crystal; system; theory; remark; energy of the conduction valley at K relative to the valley between Γ and K (undoped host) [eV]
2H-MoS2:Cl (P63/mmc, [Cl] = 3.7×10²⁰ cm⁻³, 1% of S sites); bulk layered, fixed cell of the undoped crystal (r2SCAN+rVV10), periodic neutral dopants, mirror-only m site, SOC excluded; TASK on r2SCAN+rVV10 geometries; "not checked against measurements; another form is close in energy, and other methods may prefer it"; -0.072